Simulation summary

[r2SCAN] IrCo4Ni2 in R3m, (11-20) surface, 6.3 Å film: D(E) averaged from about 0.2 eV below to about 0.2 eV above E_F = 0.951 states/eV per atom, near-E_F spin polarization = -51.07 %, highest spin moment of any atom = 2.136 μB
[PBEsol] Mn₂TiS₄ (manganese titanium sulfide) in Cm, no. 8 (remark: without LO-TO splitting): highest optical phonon frequency at Γ = 451 cm^-1
[HSE12s] WC-type tantalum(III) nitride, Mo replacing Ta (Mo_Ta), substitution level 1/18: D(E) averaged from about 0.4 eV below to about 0.4 eV above E_F = 0.068 states/eV per atom
[r2SCAN+SOC] Ti2MoAl5 in P4/mmm, neutral Mo vacancy, 32-atom cell: D(E) averaged from about 0.4 eV below to about 0.4 eV above E_F = 0.573 states/eV per atom
[Stillinger-Weber (force field)] CdHg₄Se₂Te₃ in I4̄m2, no. 119: shear modulus (VRH average) = 16.90 GPa, Young's modulus (Voigt–Reuss–Hill average) = 45.15 GPa, single-crystal elastic constant C11 = 70.40 GPa, single-crystal elastic constant C12 = 29.67 GPa, single-crystal elastic constant C13 = 37.26 GPa, single-crystal elastic constant C33 = 62.28 GPa
[HSE06] YSc₂S₃ (yttrium scandium sulfide) in P3̄m1, no. 164, (101̄0) surface plane, 9.6 Å thin film: calculated energy band gap = 0.00 eV
[GW (G0W0 from r2SCAN)] GaSH in P1, no. 1, P replacing S (P_S) (site 1 of 2), substitution level 1/8: calculated maximum gap around the Fermi energy = 1.789 eV, calculated energy gap between occupied and unoccupied states = 0.935 eV
[r2SCAN] AuCu6Sn5 in P-6m2, neutral Au-on-Sn antisite (site 3 of 3), 36-atom cell: D(E) averaged from about 0.4 eV below to about 0.4 eV above E_F = 0.354 states/eV per atom
[LDA] (100)-oriented intermetallic Ta₈Pd surface in I4/mmm, no. 139, 9.6 Å thin film (remark: doubtful: it includes the strain energy of another functional's geometry): E_surf = 3.71 J m⁻²
[HSE06] Nb10Ge7 in P-31m, (10-10) surface, 13.4 Å film: D(E) averaged from about 0.2 eV below to about 0.2 eV above E_F = 0.477 states/eV per atom
[r2SCAN] Zr₄Zn₂S (zirconium zinc sulfide) in C2/m, no. 12, (100) surface plane, 4.4 Å thin film: work function = 3.54 eV
[PBEsol] Sc₂S₂Se in Immm, no. 71, Ti replacing Sc (Ti_Sc), substitution level 1/18 (remark: doubtful: the cell isn't fully relaxed): substitution energy E_sub = 1.73 eV